{"formula": "a single Re adatom on bare α-Al2O3(0001)", "xc": "r2SCAN+rVV10", "shortest adatom–O bond length at the saddle point of the hop with the lowest activation energy [Å]": 2.38, "zTS − z_top(clean) for the lowest-barrier hop [Å]": 1.97, "Bader charge at the transition state of the lowest-barrier hop [e]": 0.03, "Hirshfeld spin moment (absolute value) of the diffusing adatom at the top of the lowest hopping barrier [Bohr magnetons]": 4.77}
{"formula": "lone Ag adatom on bare wurtzite ZnO(10-10)", "xc": "r2SCAN+rVV10", "d_min(adatom–O) at the lowest-energy adsorption site [Å]": 2.23, "height above the topmost atom of the clean surface at the most stable adsorption site [Å]": 1.69, "Bader charge at the most stable site [e]": 0.18, "adatom spin moment magnitude (Hirshfeld) at the preferred adsorption site [Bohr magnetons]": 0.51}
{"formula": "B monomer on bare MgO(100)", "xc": "r2SCAN+rVV10", "shortest adatom–O bond length at the saddle point of the hop with the lowest activation energy [Å]": 2.00, "zTS − z_top(clean) for the lowest-barrier hop [Å]": 1.48, "Bader charge at the transition state of the lowest-barrier hop [e]": -0.24, "Hirshfeld spin moment (absolute value) of the diffusing adatom at the top of the lowest hopping barrier [Bohr magnetons]": 0.57}